Within G0W0@r2SCAN, intermetallic Zr5CuSn3 [P6_3/mcm, hexagonal] is found to have a hot-electron lifetime at 2 eV (G0W0) of 5.7 fs, an electron inelastic mean free path λ at 2 eV in the G0W0 approximation of 1.5 nm, an electron inelastic mean free path λ at 5 eV in the G0W0 approximation of 0.4 nm, a G0W0 hole lifetime at 2 eV of 4.8 fs and a G0W0 hole inelastic mean free path at 2 eV of 1.0 nm.
rhodium tin silicide (Rh2SnSi) [Pmmn, orthorhombic] was studied in G0W0@r2SCAN, where its hot-electron lifetime at 2 eV (G0W0) equals 11.8 fs, its electron inelastic mean free path λ at 2 eV in the G0W0 approximation equals 8.0 nm, its electron inelastic mean free path λ at 5 eV in the G0W0 approximation equals 1.8 nm, its G0W0 hole lifetime at 2 eV equals 9.8 fs and its G0W0 hole inelastic mean free path at 2 eV equals 2.3 nm.
intermetallic Sr3Rh2 [R-3, rhombohedral] (start: r²SCAN) was studied in G0W0@r2SCAN, where its hot-electron lifetime at 2 eV (G0W0) equals 4.0 fs, its electron inelastic mean free path λ at 2 eV in the G0W0 approximation equals 0.8 nm, its G0W0 hole lifetime at 2 eV equals 1.9 fs, its G0W0 hole inelastic mean free path at 2 eV equals 0.1 nm and its electron inelastic mean free path λ at 5 eV in the G0W0 approximation equals 0.3 nm.
MoPt3 [Pmmn] was studied in G0W0@r2SCAN, where its hot-electron lifetime at 2 eV (G0W0) equals 3.6 fs, its electron inelastic mean free path λ at 2 eV in the G0W0 approximation equals 2.3 nm, its electron inelastic mean free path λ at 5 eV in the G0W0 approximation equals 1.7 nm, its G0W0 hole lifetime at 2 eV equals 6.4 fs and its G0W0 hole inelastic mean free path at 2 eV equals 1.8 nm.
ZrAl3C3 [P63/mmc] (start: r²SCAN) was studied in G0W0@r2SCAN, where its hot-electron lifetime at 2 eV (G0W0) equals 5.0 fs, its electron inelastic mean free path λ at 2 eV in the G0W0 approximation equals 2.3 nm, its G0W0 hole lifetime at 2 eV equals 25.5 fs, its G0W0 hole inelastic mean free path at 2 eV equals 8.3 nm and its electron inelastic mean free path λ at 5 eV in the G0W0 approximation equals 1.3 nm.
zirconium nickel arsenide (Zr2NiAs2) [P6_3/mmc, hexagonal] was studied in G0W0@r2SCAN, where its hot-electron lifetime at 2 eV (G0W0) equals 8.9 fs, its electron inelastic mean free path λ at 2 eV in the G0W0 approximation equals 3.0 nm, its electron inelastic mean free path λ at 5 eV in the G0W0 approximation equals 0.78 nm, its G0W0 hole lifetime at 2 eV equals 12.5 fs and its G0W0 hole inelastic mean free path at 2 eV equals 2.3 nm.
intermetallic KPtPb4 [Immm, orthorhombic] was studied in G0W0@r2SCAN, where its hot-electron lifetime at 2 eV (G0W0) equals 5.79 fs, its electron inelastic mean free path λ at 2 eV in the G0W0 approximation equals 3.2 nm, its electron inelastic mean free path λ at 5 eV in the G0W0 approximation equals 0.8 nm, its G0W0 hole lifetime at 2 eV equals 4.9 fs and its G0W0 hole inelastic mean free path at 2 eV equals 1.4 nm.
Within G0W0@r2SCAN, Nb3Ni [Pm-3n] is found to have a hot-electron lifetime at 2 eV (G0W0) of 5.2 fs, an electron inelastic mean free path λ at 2 eV in the G0W0 approximation of 2.6 nm, an electron inelastic mean free path λ at 5 eV in the G0W0 approximation of 0.5 nm, a G0W0 hole lifetime at 2 eV of 4.7 fs and a G0W0 hole inelastic mean free path at 2 eV of 0.74 nm.